## CdInRh2 (space group Fm-3m, no. 225)
phonons alone in PBEsol, at 300 K results
electronic mean free path ℓ at room temperature: 43.5 nm

## Sr2Ag3Sb (space group P-6m2)
phonons alone in PBEsol, at 300 K results
electronic mean free path ℓ at room temperature: 12.0 nm

## PPt3Sr (space group P4/nmm, no. 129)
phonons alone in PBEsol, at 300 K results
electronic mean free path ℓ at room temperature: 4.0 nm

## PtCu (space group P4/mmm)
phonons alone in PBEsol, at 300 K results
electronic mean free path ℓ at room temperature: 13.6 nm

## Mg6HgCd2 (space group P-62m)
phonons alone in PBEsol, at 300 K results
electronic mean free path ℓ at room temperature: 16.4 nm

## Ge2Sr (space group P-3m1, no. 164)
phonons alone in PBEsol, at 300 K results
electronic mean free path ℓ at room temperature: 17.3 nm

## Nb3Re (space group Fm-3m)
phonons alone in PBEsol, at 300 K results
electronic mean free path ℓ at room temperature: 12.4 nm

## Mg2PtRh (space group Fm-3m, no. 225)
phonons alone in r2SCAN, at 300 K results
electronic mean free path ℓ at room temperature: 32.7 nm

## CaH8La3 (space group Pm-3m, no. 221)
phonons alone in PBEsol, at 300 K results
electronic mean free path ℓ at room temperature: 7.7 nm

## Al2ILa2 (space group P63/mmc, no. 194)
phonons alone in r2SCAN, at 300 K results
electronic mean free path ℓ at room temperature: 9.3 nm

## Mo2N (space group P63/mmc, no. 194)
phonons alone in PBEsol, at 300 K results
electronic mean free path ℓ at room temperature: 2.9 nm

## LaLiSb2 (space group P4/nmm, no. 129)
phonons alone in PBEsol, at 300 K results
electronic mean free path ℓ at room temperature: 8.5 nm